Calculated properties

Task: estimate the r2SCAN+rVV10 result for Mo0.5W0.5Te2 on BiTeI (remark: unreliable, as it has next to no gap).
Answer: interfacial dipole -0.031 eV